Calculations on manganese nitride (MnN$_{2}$) (space group Fd-3m) with DFT-r2SCAN yield a magnetic moment of 0.0 Bohr magnetons per atom.